Task: estimate the r²SCAN result for substitutional Al on the Hf site in monoclinic HfO2 (No. 14) (charge -1, atom: O with 1 Al at 2.07 Å and 3 Hf at 2.13 to 2.27 Å, 2.1 Å from the defect).
Answer: ground-state Bader charge of O -1.43 e and O Bader charge variation ΔQ with respect to the perfect lattice -0.08 e

Q: What does r²SCAN give for a vacancy on the O sublattice in alpha-quartz SiO2 (charge +2, atom: O with 3 Si at 1.77 to 1.81 Å, 1.8 Å from the defect)?
A: The ground-state Bader charge of O is -1.65 e and the O Bader charge variation ΔQ with respect to the perfect lattice is -0.03 e.

Task: estimate the r²SCAN result for substitutional C on the Al site in α-Al2O3 (No. 167) (defect charge of +1).
Answer: average Bader charge of 3 O atoms 1.3 Å from the defect center -1.38 e, average Bader charge of 3 O atoms 2.7 Å from the defect center -1.67 e, average Bader charge of 3 O atoms 2.8 Å from the defect center -1.64 e, average Bader charge of 3 Al atoms 2.9 Å from the defect center 2.51 e, average Bader charge of 2 Al atoms 3.1 Å from the defect center 2.50 e and average Bader charge of 2 O atoms 3.1 Å from the defect center -1.67 e